ZnCo3Te4O12 (P-1) was studied in DFT-r2SCAN (remark: not the ground state), where its harmonic mean of the directional hole effective masses equals 3.724 m0, its Hill shear modulus equals 51.64 GPa, its E_Hill equals 131.6 GPa, its max. atomic spin moment m_s equals 2.634 μB, its enthalpy of mixing ΔH_mix from the Pnma end members CoTeO3 and ZnTeO3 equals 0.140 meV per atom and its isotropic Poisson ratio (VRH) equals 0.274.